Relaxed structures from a DFT study of interstitial Mo at the Frank partial of vacancy type in Si (Fd-3m)

They can include metastable forms and reference structures, such as a clean host or a free molecule. Learned potentials proposed many of the starting structures, and made any amorphous part.

The defect in the dipole's cell (MoSi616), relaxed in r2SCAN:
617
Lattice="21.269 -20.057 -2.2998 19.0102 20.057 1.6686 0 0 15.3992" pbc="T T T"
Si 31.858 -7.12 -0.563
Si 34.014 -6.067 -0.57
Si 34.002 -3.665 -0.578
Si 29.533 -3.216 -0.617
Si 36.24 -2.797 -0.59
Si 36.252 -0.4 -0.604
Si 29.706 -10.641 -0.453
Si 22.978 -13.396 -0.353
Si 23.01 -11.046 -0.363
Si 25.238 -10.187 -0.396
Si 25.268 -7.831 -0.403
Si 20.732 -7.298 -0.361
Si 27.454 -6.849 -0.444
Si 20.727 -4.99 -0.365
Si 27.474 -4.483 -0.431
Si 16.347 -4.162 -0.351
Si 22.926 -4.218 -0.377
Si 18.631 -1.135 -0.383
Si 18.409 -17.276 -0.309
Si 20.686 -16.528 -0.327
Si 20.721 -14.178 -0.327
Si 16.169 -13.308 -0.283
Si 16.188 -10.945 -0.283
Si 18.471 -10.336 -0.322
Si 18.492 -8.017 -0.337
Si 14.018 -6.864 -0.29
Si 14.039 -4.532 -0.331
Si 22.837 -1.933 -0.306
Si 11.755 -9.683 -0.184
Si 11.726 -7.3 -0.157
Si 24.967 -1.126 -0.235
Si 24.754 1.141 -0.219
Si 7.346 -6.04 -0.075
Si 26.981 1.512 -0.119
Si 7.38 -3.627 -0.035
Si 9.652 -2.881 -0.043
Si 0.547 0.39 0.046
Si 2.797 -0.383 0.059
Si 7.303 0.431 0.139
Si 9.541 -0.353 0.246
Si 30.743 0.462 1.1
Si 30.693 -4.009 1.301
Si 13.196 -1.365 1.265
Si 32.908 -0.45 1.298
Si 39.667 -0.381 1.329
Si 37.414 0.394 1.319
Si 30.718 -6.418 1.359
Si 32.843 -2.907 1.355
Si 15.476 -1.139 1.417
Si 30.533 3.03 1.427
Si 32.846 3.689 1.402
Si 32.9 6.108 1.432
Si 26.355 -13.284 1.539
Si 26.378 -10.914 1.522
Si 28.568 -9.934 1.476
Si 28.59 -7.558 1.466
Si 24.124 -7.14 1.529
Si 24.133 -4.802 1.533
Si 26.314 -3.821 1.498
Si 19.659 -1.916 1.549
Mo 28.447 0.333 1.532
Si 15.447 1.125 1.515
Si 28.54 7.398 1.515
Si 28.517 9.778 1.536
Si 21.837 -17.292 1.594
Si 24.1 -16.501 1.579
Si 17.303 -14.11 1.634
Si 24.122 -14.142 1.568
Si 19.582 -13.419 1.602
Si 19.614 -11.079 1.597
Si 21.868 -10.317 1.566
Si 21.895 -7.981 1.557
Si 15.111 -7.728 1.63
Si 17.401 -7.228 1.592
Si 17.426 -4.932 1.575
Si 19.647 -4.22 1.566
Si 12.965 -3.647 1.593
Si 26.443 -1.464 1.59
Si 21.81 -1.147 1.603
Si 21.695 1.155 1.635
Si 17.556 1.947 1.583
Si 23.952 4.199 1.63
Si 26.228 4.714 1.563
Si 19.557 5.006 1.648
Si 26.234 7.018 1.571
Si 21.777 8.048 1.64
Si 21.788 10.366 1.646
Si 24.066 11 1.613
Si 24.079 13.358 1.629
Si 12.836 -10.603 1.725
Si 15.111 -10.068 1.651
Si 23.83 1.92 1.714
Si 17.36 4.224 1.665
Si 12.773 4.401 1.734
Si 19.542 7.313 1.665
Si 14.984 7.795 1.711
Si 15.012 10.156 1.721
Si 17.238 11.038 1.688
Si 17.263 13.391 1.696
Si 19.517 14.186 1.671
Si 19.542 16.536 1.686
Si 21.815 17.293 1.673
Si 8.405 -6.976 1.834
Si 10.652 -6.351 1.795
Si 10.659 -3.937 1.84
Si 12.798 6.776 1.753
Si 10.561 10.543 1.763
Si 3.958 -3.546 1.921
Si 6.232 -2.8 1.908
Si 10.689 3.128 1.933
Si 6.217 3.643 1.939
Si 6.228 6.032 1.911
Si 8.411 7.019 1.874
Si 6.181 -0.39 2.039
Si 3.94 0.402 1.994
Si 3.978 2.792 1.954
Si 10.565 0.667 2.228
Si 28.864 -1.561 2.779
Si 12.615 -0.121 3.133
Si 27.111 1.659 3.057
Si 36.276 -0.392 3.236
Si 34.041 0.432 3.221
Si 31.85 -7.095 3.307
Si 34.014 -6.06 3.281
Si 29.474 -3.689 3.303
Si 34.014 -3.657 3.273
Si 36.248 -2.789 3.252
Si 33.991 2.855 3.314
Si 36.273 3.579 3.289
Si 29.702 -10.629 3.406
Si 27.4 -6.984 3.412
Si 27.342 -4.67 3.409
Si 16.479 -1.897 3.361
Si 14.235 1.577 3.434
Si 29.64 4.058 3.441
Si 29.628 6.46 3.432
Si 31.871 7.074 3.373
Si 18.408 -17.278 3.54
Si 20.684 -16.533 3.522
Si 20.715 -14.186 3.524
Si 22.97 -13.413 3.498
Si 22.992 -11.07 3.489
Si 18.489 -10.318 3.529
Si 25.217 -10.233 3.456
Si 18.509 -8 3.513
Si 25.22 -7.897 3.453
Si 20.749 -7.281 3.489
Si 20.752 -4.972 3.486
Si 14.039 -4.534 3.519
Si 16.347 -4.163 3.499
Si 22.957 -4.197 3.469
Si 22.924 -1.904 3.491
Si 18.625 -1.135 3.455
Si 25.084 -1.115 3.483
Si 18.564 1.164 3.513
Si 27.314 3.888 3.48
Si 25.162 7.812 3.532
Si 25.159 10.15 3.534
Si 27.435 10.699 3.475
Si 16.2 -13.277 3.571
Si 16.209 -10.921 3.569
Si 14.019 -6.866 3.561
Si 24.942 1.141 3.592
Si 20.708 1.936 3.563
Si 13.975 3.857 3.633
Si 20.655 4.243 3.566
Si 16.162 4.813 3.602
Si 22.869 4.972 3.551
Si 16.154 7.14 3.626
Si 22.88 7.272 3.56
Si 18.378 7.994 3.596
Si 18.391 10.326 3.607
Si 20.643 11.102 3.578
Si 20.666 13.441 3.59
Si 16.113 14.133 3.624
Si 22.942 14.151 3.564
Si 16.127 16.497 3.627
Si 18.386 17.299 3.613
Si 11.755 -9.687 3.671
Si 11.727 -7.304 3.696
Si 11.66 7.467 3.691
Si 11.695 9.853 3.691
Si 13.867 10.874 3.652
Si 13.888 13.254 3.651
Si 7.346 -6.04 3.775
Si 7.38 -3.627 3.816
Si 9.652 -2.881 3.807
Si 9.552 6.3 3.802
Si 2.795 -0.381 3.907
Si 0.544 0.389 3.89
Si 7.355 2.865 3.869
Si 9.541 3.873 3.852
Si 7.301 0.433 3.989
Si 28.966 0.38 4.019
Si 9.539 -0.353 4.096
Si 13.195 -1.366 5.114
Si 32.95 -0.397 5.131
Si 32.868 -2.859 5.187
Si 39.673 -0.38 5.178
Si 37.423 0.394 5.171
Si 28.567 -9.926 5.345
Si 28.594 -7.545 5.339
Si 30.72 -6.406 5.256
Si 30.738 -3.993 5.252
Si 15.476 -1.14 5.264
Si 32.929 3.754 5.275
Si 32.942 6.152 5.285
Si 21.836 -17.291 5.446
Si 24.099 -16.5 5.432
Si 24.122 -14.14 5.421
Si 26.355 -13.281 5.395
Si 26.379 -10.91 5.38
Si 21.862 -10.329 5.421
Si 21.881 -7.998 5.415
Si 17.403 -7.228 5.441
Si 24.105 -7.173 5.391
Si 17.43 -4.93 5.423
Si 24.105 -4.847 5.399
Si 19.653 -4.217 5.41
Si 26.297 -3.941 5.386
Si 12.964 -3.648 5.442
Si 19.68 -1.91 5.369
Si 21.84 -1.148 5.402
Si 30.843 0.633 5.361
Si 15.444 1.124 5.363
Si 17.552 1.946 5.429
Si 30.675 3.088 5.405
Si 26.261 6.94 5.448
Si 28.547 7.4 5.372
Si 28.513 9.78 5.387
Si 17.307 -14.115 5.489
Si 19.583 -13.424 5.457
Si 19.61 -11.085 5.451
Si 15.11 -10.072 5.502
Si 15.111 -7.729 5.481
Si 26.085 -1.645 5.516
Si 21.794 1.153 5.461
Si 23.956 1.914 5.522
Si 17.361 4.224 5.513
Si 23.952 4.193 5.468
Si 26.242 4.606 5.459
Si 19.559 5.006 5.495
Si 19.541 7.313 5.514
Si 21.777 8.046 5.49
Si 21.788 10.365 5.496
Si 17.235 11.04 5.537
Si 24.065 11.002 5.465
Si 17.26 13.393 5.543
Si 24.079 13.36 5.48
Si 19.515 14.188 5.519
Si 19.539 16.538 5.533
Si 21.814 17.294 5.521
Si 12.835 -10.613 5.58
Si 10.651 -6.353 5.645
Si 12.771 4.403 5.583
Si 12.795 6.779 5.602
Si 14.982 7.797 5.559
Si 15.01 10.157 5.569
Si 10.555 10.561 5.623
Si 8.404 -6.976 5.685
Si 10.658 -3.938 5.69
Si 8.408 7.027 5.73
Si 3.956 -3.543 5.769
Si 6.23 -2.798 5.757
Si 3.936 0.403 5.844
Si 3.976 2.794 5.805
Si 10.688 3.129 5.782
Si 6.216 3.646 5.791
Si 6.226 6.036 5.765
Si 6.178 -0.389 5.889
Si 27.848 -0.169 5.963
Si 10.564 0.667 6.078
Si 12.614 -0.124 6.981
Si 34.016 -6.058 7.129
Si 34.013 -3.654 7.115
Si 36.251 -2.791 7.103
Si 29.832 -0.745 7.066
Si 36.302 -0.395 7.098
Si 34.076 0.413 7.076
Si 31.858 -7.109 7.179
Si 29.64 -3.208 7.165
Si 16.493 -1.895 7.2
Si 34.024 2.838 7.175
Si 36.29 3.576 7.15
Si 31.867 7.061 7.231
Si 23.014 -11.043 7.342
Si 29.705 -10.635 7.263
Si 25.245 -10.18 7.311
Si 25.279 -7.821 7.309
Si 20.727 -7.302 7.343
Si 27.474 -6.827 7.275
Si 20.725 -4.994 7.338
Si 27.52 -4.448 7.291
Si 16.349 -4.162 7.346
Si 22.925 -4.224 7.329
Si 18.645 -1.137 7.287
Si 18.591 1.163 7.338
Si 14.231 1.577 7.28
Si 29.617 4.078 7.301
Si 29.612 6.473 7.295
Si 27.434 10.698 7.328
Si 18.419 -17.277 7.4
Si 20.693 -16.527 7.379
Si 20.725 -14.177 7.377
Si 22.982 -13.394 7.351
Si 16.171 -13.314 7.421
Si 16.188 -10.951 7.42
Si 18.47 -10.339 7.38
Si 18.489 -8.02 7.366
Si 14.018 -6.866 7.41
Si 14.04 -4.534 7.368
Si 22.764 -1.94 7.37
Si 24.872 -1.132 7.423
Si 20.741 1.931 7.375
Si 27.324 3.682 7.363
Si 20.659 4.238 7.41
Si 16.162 4.814 7.448
Si 22.872 4.961 7.398
Si 22.885 7.263 7.404
Si 25.167 7.8 7.373
Si 18.375 7.995 7.443
Si 25.16 10.142 7.378
Si 20.641 11.104 7.426
Si 20.664 13.443 7.438
Si 22.939 14.155 7.412
Si 11.752 -9.691 7.521
Si 11.726 -7.306 7.545
Si 24.908 1.141 7.487
Si 13.975 3.858 7.48
Si 16.152 7.141 7.474
Si 11.659 7.469 7.541
Si 11.694 9.856 7.543
Si 18.389 10.328 7.455
Si 13.867 10.874 7.501
Si 13.889 13.254 7.501
Si 16.113 14.134 7.473
Si 16.127 16.499 7.475
Si 18.386 17.3 7.462
Si 7.344 -6.037 7.624
Si 27.198 1.364 7.596
Si 7.378 -3.625 7.664
Si 9.651 -2.88 7.656
Si 0.54 0.39 7.746
Si 7.354 2.865 7.719
Si 9.541 3.873 7.702
Si 9.552 6.3 7.653
Si 2.792 -0.38 7.759
Si 7.3 0.433 7.839
Si 9.539 -0.352 7.946
Si 13.208 -1.367 8.961
Si 32.967 -0.427 8.988
Si 39.673 -0.381 9.039
Si 30.738 0.347 8.993
Si 37.424 0.394 9.038
Si 30.718 -6.372 9.105
Si 30.747 -3.948 9.089
Si 32.9 -2.874 9.055
Si 15.492 -1.14 9.109
Si 32.869 3.667 9.114
Si 32.907 6.09 9.137
Si 26.356 -13.275 9.244
Si 26.384 -10.901 9.23
Si 28.568 -9.912 9.191
Si 28.605 -7.526 9.188
Si 24.115 -7.148 9.236
Si 24.121 -4.819 9.242
Si 26.311 -3.87 9.221
Si 19.622 -1.92 9.241
Si 15.453 1.124 9.198
Si 30.602 2.922 9.153
Si 28.538 7.4 9.228
Si 28.509 9.779 9.243
Si 21.841 -17.291 9.3
Si 24.102 -16.498 9.284
Si 17.298 -14.124 9.339
Si 24.126 -14.137 9.272
Si 19.577 -13.425 9.306
Si 19.609 -11.086 9.3
Si 21.864 -10.322 9.269
Si 21.888 -7.989 9.262
Si 15.1 -7.741 9.331
Si 17.39 -7.238 9.292
Si 17.417 -4.941 9.274
Si 19.636 -4.226 9.264
Si 12.966 -3.647 9.291
Si 21.764 -1.151 9.293
Si 21.727 1.15 9.321
Si 17.563 1.944 9.257
Si 23.944 4.187 9.322
Si 26.242 4.584 9.283
Si 19.558 5.003 9.339
Si 26.254 6.922 9.283
Si 21.777 8.043 9.332
Si 21.787 10.363 9.342
Si 24.063 11.003 9.306
Si 24.077 13.361 9.325
Si 12.824 -10.629 9.428
Si 15.098 -10.085 9.351
Si 26.086 -1.574 9.352
Si 23.875 1.91 9.387
Si 17.361 4.221 9.358
Si 12.773 4.402 9.432
Si 19.541 7.311 9.358
Si 14.983 7.797 9.408
Si 15.011 10.158 9.418
Si 17.236 11.041 9.386
Si 17.26 13.394 9.393
Si 19.515 14.189 9.369
Si 19.538 16.539 9.383
Si 21.812 17.297 9.37
Si 8.402 -6.971 9.534
Si 10.651 -6.351 9.493
Si 10.659 -3.936 9.538
Si 12.797 6.778 9.451
Si 10.56 10.552 9.484
Si 3.955 -3.542 9.618
Si 6.23 -2.798 9.607
Si 27.706 0.135 9.616
Si 10.69 3.127 9.631
Si 6.216 3.644 9.643
Si 6.227 6.034 9.617
Si 8.41 7.024 9.583
Si 6.178 -0.389 9.739
Si 3.935 0.402 9.696
Si 3.976 2.792 9.657
Si 10.57 0.665 9.926
Si 29.647 -0.685 10.794
Si 12.624 -0.122 10.827
Si 34.033 0.4 10.948
Si 31.861 -7.103 11.015
Si 34.022 -6.062 10.983
Si 34.03 -3.662 10.978
Si 29.571 -3.171 10.977
Si 36.258 -2.793 10.96
Si 36.276 -0.397 10.959
Si 33.998 2.82 11.026
Si 36.271 3.568 10.998
Si 29.708 -10.631 11.106
Si 27.467 -6.821 11.116
Si 27.497 -4.444 11.126
Si 16.478 -1.898 11.065
Si 14.247 1.576 11.123
Si 29.599 3.995 11.096
Si 29.608 6.419 11.122
Si 31.852 7.038 11.075
Si 18.409 -17.279 11.247
Si 20.687 -16.528 11.226
Si 20.722 -14.178 11.225
Si 22.98 -13.393 11.199
Si 23.013 -11.042 11.189
Si 18.466 -10.342 11.228
Si 25.243 -10.176 11.157
Si 18.488 -8.023 11.214
Si 25.276 -7.817 11.153
Si 20.727 -7.301 11.189
Si 20.726 -4.994 11.186
Si 14.035 -4.537 11.218
Si 16.342 -4.165 11.198
Si 22.926 -4.221 11.173
Si 22.769 -1.939 11.223
Si 18.624 -1.138 11.167
Si 18.55 1.162 11.191
Si 20.688 1.936 11.23
Si 27.289 3.714 11.219
Si 22.86 4.966 11.247
Si 25.156 7.806 11.204
Si 25.156 10.147 11.216
Si 27.429 10.705 11.175
Si 16.16 -13.321 11.269
Si 16.183 -10.956 11.268
Si 14.014 -6.869 11.26
Si 24.877 -1.117 11.273
Si 13.979 3.855 11.328
Si 20.647 4.243 11.259
Si 16.165 4.811 11.297
Si 16.155 7.139 11.321
Si 22.875 7.266 11.252
Si 18.378 7.993 11.291
Si 18.39 10.326 11.303
Si 20.641 11.102 11.274
Si 20.664 13.441 11.286
Si 16.116 14.133 11.324
Si 22.939 14.156 11.258
Si 16.128 16.498 11.327
Si 18.387 17.299 11.314
Si 11.749 -9.693 11.367
Si 11.723 -7.308 11.393
Si 24.829 1.15 11.35
Si 27.103 1.417 11.439
Si 11.663 7.461 11.393
Si 11.702 9.846 11.397
Si 13.869 10.874 11.351
Si 13.891 13.255 11.35
Si 7.345 -6.037 11.474
Si 7.379 -3.625 11.514
Si 9.653 -2.88 11.505
Si 9.555 6.295 11.504
Si 2.794 -0.382 11.612
Si 0.544 0.389 11.601
Si 7.356 2.863 11.569
Si 9.543 3.869 11.552
Si 7.303 0.432 11.688
Si 9.542 -0.353 11.794
Si 13.198 -1.364 12.814
Si 32.846 -0.436 12.831
Si 30.563 0.34 12.831
Si 30.711 -6.368 12.928
Si 30.718 -3.943 12.892
Si 32.872 -2.881 12.894
Si 39.668 -0.382 12.89
Si 37.416 0.392 12.886
Si 28.567 -9.914 13.032
Si 28.602 -7.528 13.024
Si 15.479 -1.139 12.969
Si 30.557 2.916 13.003
Si 32.838 3.654 12.96
Si 32.893 6.08 12.986
Si 21.84 -17.291 13.146
Si 24.101 -16.498 13.131
Si 24.125 -14.137 13.119
Si 26.356 -13.275 13.09
Si 19.608 -11.086 13.147
Si 26.383 -10.902 13.075
Si 21.863 -10.321 13.117
Si 21.888 -7.987 13.109
Si 17.393 -7.235 13.141
Si 24.115 -7.144 13.081
Si 17.419 -4.938 13.123
Si 24.119 -4.813 13.089
Si 19.638 -4.224 13.113
Si 26.308 -3.861 13.065
Si 12.965 -3.646 13.141
Si 19.65 -1.918 13.103
Si 15.446 1.126 13.058
Si 17.554 1.946 13.122
Si 26.212 4.641 13.12
Si 26.238 6.963 13.12
Si 28.531 7.395 13.052
Si 28.507 9.775 13.079
Si 24.062 11.009 13.149
Si 17.295 -14.123 13.185
Si 19.575 -13.426 13.153
Si 15.099 -10.081 13.198
Si 15.103 -7.738 13.179
Si 26.099 -1.557 13.197
Si 21.801 -1.149 13.163
Si 21.676 1.15 13.166
Si 23.805 1.92 13.241
Si 17.36 4.224 13.212
Si 23.926 4.196 13.174
Si 19.557 5.006 13.194
Si 19.539 7.314 13.21
Si 21.775 8.045 13.185
Si 21.787 10.365 13.192
Si 17.239 11.038 13.236
Si 17.263 13.391 13.243
Si 24.077 13.364 13.172
Si 19.516 14.187 13.22
Si 19.537 16.537 13.235
Si 21.812 17.293 13.223
Si 12.825 -10.622 13.275
Si 10.651 -6.35 13.342
Si 12.776 4.395 13.281
Si 12.803 6.769 13.3
Si 14.986 7.794 13.257
Si 15.014 10.156 13.268
Si 10.562 10.556 13.327
Si 8.405 -6.976 13.383
Si 10.658 -3.936 13.388
Si 27.615 0.253 13.447
Si 8.412 7.026 13.429
Si 3.957 -3.547 13.47
Si 6.231 -2.8 13.457
Si 3.941 0.403 13.545
Si 3.979 2.793 13.506
Si 10.691 3.124 13.481
Si 6.218 3.646 13.491
Si 6.229 6.036 13.464
Si 6.181 -0.39 13.588
Si 10.566 0.665 13.777
Si 29.431 -0.755 14.684
Si 12.617 -0.121 14.682
Si 33.997 0.397 14.763
Si 36.263 3.567 14.844
Si 16.483 -1.896 14.915
Si 33.983 2.822 14.869
Si 29.559 4.05 14.918
Si 31.845 7.048 14.919
Si 14.239 1.576 14.982
Si 27.247 3.785 15.04
Si 29.593 6.45 14.959
Si 25.15 7.836 15.048
Si 27.433 10.697 15.023
Si 18.553 1.164 15.055
Si 20.691 1.939 15.099
Si 20.651 4.246 15.115
Si 22.865 4.971 15.109
Si 22.876 7.272 15.106
Si 18.378 7.993 15.145
Si 25.152 10.167 15.064
Si 20.643 11.102 15.126
Si 20.665 13.441 15.138
Si 22.941 14.15 15.111
Si 13.977 3.856 15.182
Si 16.163 4.813 15.15
Si 16.154 7.14 15.175
Si 11.666 7.456 15.237
Si 11.704 9.839 15.237
Si 18.391 10.326 15.155
Si 13.871 10.87 15.201
Si 13.894 13.25 15.202
Si 16.117 14.13 15.175
Si 16.128 16.495 15.183
Si 18.386 17.297 15.168
Si 9.556 6.293 15.349
Si 7.357 2.862 15.417
Si 9.544 3.868 15.399
